DFT results

## BaMgPF [P4/nmm], (101) surface, 7.8 Å film
r2SCAN+D4+SOC results
conduction band minimum below the vacuum level: 2.65 eV

## SrRh2As2 [P21/c, monoclinic]
PBEsol results
elastic Debye temperature θD: 275.9 K

## SrPuO4 [R-3m, rhombohedral], neutral Pu_Sr defect, 24-atom cell
LDA+U results
M_tot per cell: 14 Bohr magnetons
maximum spin magnetic moment on a single atom: 3.236 Bohr magnetons

## Ti2TaRu3 [Cmmm, orthorhombic]
r2SCAN results
density of states within about 0.2 eV of the Fermi energy: 0.572 states/eV per atom

## HfZr2MoC4 [P-1, triclinic], F_C defect (next to 2 Hf, 1 Mo and 3 Zr), 1 in 16
r2SCAN results
density of states within about 0.4 eV of the Fermi energy: 0.277 states/eV per atom

## gadolinium vanadate (GdVO4), (100) surface slab, about 7 Å thick
HISS results
total magnetic moment per atom: 1.17 μ_B/atom

## AgCuIn2Te4 [I-42m, tetragonal], (1 0 0) slab, 15.8 Å film
HSE06 results
theoretical band gap: 0.81 eV

## NbW2Mo4 [I4mm, tetragonal], (1 1 0) slab, 11.1 Å film
r2SCAN+SOC results
WF: 4.55 eV

## Hf6PtBi [Pm-3, cubic], neutral Vac_Bi defect, 32-atom cell
MS1 results
density of states within about 0.4 eV of the Fermi energy: 0.933 states/eV per atom

## CaPb2O2Cl2, ultrathin sheet
HSE06 results
conduction band minimum below the vacuum level: 2.68 eV

## orthorhombic palladium monosilicide
rMS-RPBEl results
density of states within about 0.4 eV of the Fermi energy: 0.268 states/eV per atom

## CsRu2As2 [I4/mmm, tetragonal], (1 0 1) slab, 3.9 Å film
PBEsol results
WF: 4.18 eV

## Rh2Sn [Pnma, orthorhombic], (1 1 0) slab, 10.0 Å film
HSE12 results
WF: 4.28 eV

## NiAl12 [Im-3, cubic], (0 0 1) slab, 3.7 Å film
EAM (force field) results
surface energy: 1.27 J/m^2

## MoSTe [Pmmn, orthorhombic]
sX-LDA results
theoretical band gap: 0.99 eV

## Mg3AuAg2 [P-3m1, trigonal], neutral Ag_Au defect, 36-atom cell, from the pure elements
r2SCAN results
energy of formation: 0.90 eV

## Ga4Al2P3As3 [Pm], Sn substituting for Al (next to 2 As and 2 P), 1 in 4
PBEsol results
ΔE_sub: 1.76 eV

## Ag4Al3 [Immm], (100) surface, 6.1 Å film
r2SCAN+SOC results
WF: 4.18 eV

## MgPtIn [F-43m, cubic]
PET-OMat-S (machine-learned potential) results
arithmetic mean of the Voigt and Reuss shear moduli: 16.55 GPa
Young's modulus E in the Hill approximation: 46.48 GPa
second-order elastic constant C11: 107.4 GPa
second-order elastic constant C12: 67.21 GPa
second-order elastic constant C44: 14.55 GPa
ν_VRH: 0.404

## CaCu5-type YCo5
LDA results
remark: doubtful: it includes the strain energy of another functional's geometry
E_form: -0.10 eV/atom

## SrPb4Se5 [Immm]
r2SCAN results
theoretical min. direct gap: 1.247 eV

## Sr8N4O [F-43m], (001) surface, 10.8 Å film
mBEEF results
WF: 2.76 eV

## BaGeAs [P-6m2, hexagonal], (11-20) slab, 18.3 Å film
LDA results
surface energy: 0.42 J/m^2

## Ni3Sb [I4/mmm], neutral Sb vacancy, 32-atom cell
LDA results
density of states within about 0.4 eV of the Fermi energy: 1.218 states/eV per atom